Q: What does DFT-LDA give for Mg₄Se₃O (space group P4̄3m, #215) (remark: without LO-TO splitting)?
A: The highest zone-center phonon frequency is 422 cm⁻¹.

Q: What does r²SCAN give for In7P2As3Sb2 (space group R3m) (-2.25% uniaxial strain along [1-100])?
A: The lattice constant a is 4.306 Å, the lattice constant c is 75.38 Å, the density is 5.407 g/cm³, the mean distance to the nearest neighbour is 2.628 Å, the shortest distance from P to its first shell of neighbours is 2.564 Å and the longest distance from P to its first shell of neighbours is 2.630 Å.

Measurements on CaO2 (I4/mmm) find a density of 3.23 g/cm³.
Task: estimate the r²SCAN result for CaO₂ (space group Immm, #71).
Answer: lattice constant a 4.008 Å, lattice constant b 4.185 Å, lattice constant c 4.581 Å, density 3.115 g/cm³, mean distance to the nearest neighbour 1.805 Å and shortest distance from Ca to another atom 2.410 Å

Task: estimate the r²SCAN result for MgCdTe2 (space group Pmc21).
Answer: mean electronic relative permittivity 5.973 and long-wavelength refractive index (mean over directions) 2.444